Simulation summary

ordered Ta0.25Nb0.75N in P-6, hexagonal; r²SCAN; net moment 0.00 μB per atom
SrLa in I-4m2, tetragonal; r²SCAN; net moment 0.00 μB per atom
TiCF7 in P-1, triclinic; r2SCAN+U+rVV10; net moment 0.00 μB per atom
YNi2 in Cmcm; r²SCAN; net moment 0.00 μB per atom
AuZn in P213; r²SCAN; net moment 0.00 μB per atom
La5PbSi2O in I4/mcm, tetragonal; r²SCAN; net moment 0.00 μB per atom
Bi2FePdO6 in Pc, monoclinic; r2SCAN+U+rVV10; net moment 0.00 μB per atom
InGaSb2 in C2/m; r2SCAN+rVV10; net moment 0.00 μB per atom